| formula | case | functional | remark | Hirshfeld spin population on each OH group | Hirshfeld spin population on the P atom | Hirshfeld spin population on the O atom that bears no H | Hirshfeld spin population on the C atom that bears no H | lowest Hirshfeld spin population on one CH group | highest Hirshfeld spin population on one CH group |
|---|---|---|---|---|---|---|---|---|---|
| gaseous PhPO3H2⁻ | doublet, anion of: phenylphosphonic acid | ωB97X-D3(BJ) | the ion is at best metastable | 0.02 | 0.10 | 0.02 | 0.20 | 0 | 0.31 |